DFT results

r2SCAN meta-GGA predicts that ScFeGa5 (P4/mmm) has a formation energy of -0.33 eV/atom.
HSE06+D3(BJ) gives AlInO₃ (C2/m) a formation energy of -2.35 eV/atom.
HSE06 hybrid DFT gives Sn4SeS5 (Pm) (remark: doubtful: it includes the strain energy of another functional's geometry) a formation energy of -0.33 eV/atom.
optB86b-vdW gives Al₉Ni₂Ti (P1̄) (remark: doubtful: it includes the strain energy of another functional's geometry) a formation energy of -0.23 eV/atom.
r2SCAN meta-GGA predicts that Pt₃K₂Se₄ (Fmmm) has a formation energy of -0.77 eV/atom.
r2SCAN meta-GGA gives Ca2FeH6 (Fm-3m) a formation energy of -0.60 eV/atom.
DFT (PBEsol) predicts that YCaAsS (R3m) has a formation energy of -1.82 eV/atom.
r²SCAN+D3(BJ) predicts that PdZrBa₂O₆ (Fm3̄m) has a formation energy of -2.68 eV/atom.
DFT-LDA predicts that Rb2YScSe4 (P2/m) has a formation energy of -1.71 eV/atom.
MACE-MPA-0 (machine-learned potential) gives Mo3Cu (Pm-3n) a formation energy of 0.11 eV/atom.
RPA@PBEsol gives WMnFeAl (F-43m) (remark: doubtful: it includes the strain energy of another functional's geometry) a formation energy of -0.20 eV/atom.
DFT (PBEsol) gives Ca4SiGe (R-3m) a formation energy of -0.53 eV/atom.
PET-MAD-S 1.6 (machine-learned potential) gives La₂NSeF (C2/m) a formation energy of -2.74 eV/atom.
DFT-LDA predicts that SnGeO₃ (R3̄) (remark: doubtful: it includes the strain energy of another functional's geometry) has a formation energy of -1.86 eV/atom.
r2SCAN meta-GGA predicts that Cu₇Rh (Fm3̄m) has a formation energy of 0.00 eV/atom.
HSE06 hybrid DFT gives PNbO₄ (Cmcm) a formation energy of -2.12 eV/atom.
RPA@r²SCAN gives ZrNi2P2 (I4/mmm) a formation energy of -0.82 eV/atom.
optB86b-vdW gives InB₄PSb₄ (I4̄) (remark: doubtful: it includes the strain energy of another functional's geometry) a formation energy of 0.34 eV/atom.
HSE06 hybrid DFT predicts that CuPd₂Sc₃ (P4/mmm) (remark: doubtful: it includes the strain energy of another functional's geometry) has a formation energy of -0.80 eV/atom.
r²SCAN+rVV10 predicts that Cu₂SiS₃ (Imm2) has a formation energy of -0.60 eV/atom.
HSE06 hybrid DFT predicts that Zn₂InNi₂Ca (P3̄m1) has a formation energy of -0.20 eV/atom.
r²SCAN+D3(BJ) predicts that Sb₂AsS₂ (C2/m) has a formation energy of -0.27 eV/atom.
rVV10 gives GaBi₃Se₆ (R3m) a formation energy of -0.36 eV/atom.
DFT-LDA gives GaIn₂Sb₃ (I4̄m2) a formation energy of -0.11 eV/atom.
PET-OMAD-S (machine-learned potential) predicts that BiAg₃Se₄ (C2/m) has a formation energy of -0.13 eV/atom.
MS-B86bl predicts that ZnAgCuGeS₄ (I4̄) has a formation energy of -0.30 eV/atom.
PET-MAD-S 1.6 (machine-learned potential) gives K₃Fr₂Cl₅ (C2/m) a formation energy of -2.18 eV/atom.
revTPSS predicts that SnCuMgLi (F4̄3m) has a formation energy of -0.25 eV/atom.
RPA@r²SCAN predicts that CdCa₂TeO₆ (R3) has a formation energy of -2.18 eV/atom.
PET-OMat-S (machine-learned potential) predicts that Zn₂Ni₂PtCoTi₂ (C222) has a formation energy of -0.49 eV/atom.
SevenNet-0 (machine-learned potential) predicts that RbTlCu2I4 (I222) has a formation energy of -0.69 eV/atom.
DFT (PBEsol) gives ordered Cd₀.₃₇₅Hg₀.₂₅Zn₀.₃₇₅S (P3m1) a formation energy of -0.57 eV/atom.